{"formula": "Ba2Sr2Ti2Te7Se", "sg": "#1", "xc": "PET-OMat-S (machine-learned potential)", "energy of formation [eV per atom]": -1.3}
{"formula": "InB4P2Sb3", "sg": "#160", "case": "at 4 GPa", "xc": "r2SCAN", "density of states within about 0.2 eV of the Fermi level [states/eV per atom]": 0.084}
{"formula": "Ti2Ag", "sg": "#139", "case": "ε_[100] = -1%, uniaxial", "xc": "HSE06", "volume [Å³ per atom]": 17}
{"formula": "MoW3", "sg": "#71", "case": "+2% isotropic strain within the (010) plane", "xc": "r2SCAN", "lowest optical phonon at the zone centre (negative if imaginary) [cm⁻¹]": 114.3}
{"formula": "Zn5Cu4", "sg": "#139", "case": "at 12 GPa", "xc": "r²SCAN+D3(BJ)", "density of states within about 0.2 eV of the Fermi level [states/eV per atom]": 0.192}
{"formula": "Ag4TiGeS6", "sg": "P1", "xc": "PBEsol", "shear modulus (Hill average) [GPa]": 12.50, "Young's modulus (Hill average) [GPa]": 34.99, "highest zone-centre vibration of the computed cell [cm⁻¹]": 444.7, "energy of mixing from Ag2GeS3 and Ag2TiS3 in the Cc structure [meV/atom]": -4.784, "Poisson's ratio (Hill average)": 0.399, "longitudinal speed of sound in a polycrystal [km/s]": 3.943}
{"formula": "Mo2CrS2Se4", "sg": "P3m1", "case": "-3% biaxial strain in the (0001) plane, other dimensions held", "xc": "r²SCAN+rVV10", "remark": "not the ground state; doubtful; without LO-TO splitting", "top optical phonon [cm⁻¹]": 498}
{"formula": "Ba2ScZrO6", "sg": "C2/m", "case": "on the lattice of Ba2YZrO6", "xc": "AM05+U", "density of states within about 0.2 eV of the Fermi level [states/eV per atom]": 0.713}